Within r²SCAN, Ca2MgO6Pu (P2_1/c) is found to have a magnetisation of 0.19 T.
Within r2SCAN+U, Br6CeLa (P-6) is found to have a magnetisation of 0.046 T.